Simulation summary

## SrReO<sub>3</sub> in No. 62
a study of an altermagnet's splitting in HSE06 (with r2SCAN's k-mesh correction) results
average altermagnetic splitting ⟨ΔE⟩ from HSE06: 0.009 eV

## MnSbO3 in Pnma
a study of an altermagnet's splitting in HSE06 (with r2SCAN+U's k-mesh correction) results
remark: from a coarse k-mesh
average altermagnetic splitting ⟨ΔE⟩ from HSE06: 0.032 eV

## ZnMnSn<sub>2</sub>O<sub>6</sub> in No. 146
a test of r2SCAN+U's magnetic order (no splitting calculated) results
average altermagnetic splitting ⟨ΔE⟩ from HSE06: 0.000 eV

## Fe<sub>2</sub>TiO<sub>5</sub> in No. 9
a study of an altermagnet's splitting in HSE06 (with r2SCAN+U's k-mesh correction) results
remark: from a coarse k-mesh
average altermagnetic splitting ⟨ΔE⟩ from HSE06: 0.059 eV

## CsNi2F6 in Fd-3m
a test of r2SCAN+U's magnetic order (no splitting calculated) results
average altermagnetic splitting ⟨ΔE⟩ from HSE06: 0.000 eV

## CrO(OH) in Pmn21
a test of r2SCAN+U's magnetic order (no splitting calculated) results
average altermagnetic splitting ⟨ΔE⟩ from HSE06: 0.000 eV

## Li<sub>3</sub>Mn<sub>2</sub>Cu<sub>2</sub>P<sub>3</sub> in No. 107
a study of an altermagnet's splitting in HSE06 (with r2SCAN's k-mesh correction) results
remark: from a coarse k-mesh
average altermagnetic splitting ⟨ΔE⟩ from HSE06: 0.125 eV

## NiMnTeO<sub>6</sub> in No. 113
a test of r2SCAN+U's magnetic order (no splitting calculated) results
average altermagnetic splitting ⟨ΔE⟩ from HSE06: 0.000 eV

## CuCl2 in C2/c
a study of an altermagnet's splitting in HSE06 (with r2SCAN's k-mesh correction) results
remark: from a coarse k-mesh
average altermagnetic splitting ⟨ΔE⟩ from HSE06: 0.037 eV

## CuFeSe<sub>2</sub> in No. 111
a test of r2SCAN's magnetic order (no splitting calculated) results
average altermagnetic splitting ⟨ΔE⟩ from HSE06: 0.000 eV

## CaGeOsO<sub>5</sub> in No. 15
a test of r2SCAN's magnetic order (no splitting calculated) results
average altermagnetic splitting ⟨ΔE⟩ from HSE06: 0.000 eV

## TiCrF₅ in C2/c, No. 15
a test of r2SCAN+rVV10's magnetic order (no splitting calculated) results
average altermagnetic splitting ⟨ΔE⟩ from HSE06: 0.000 eV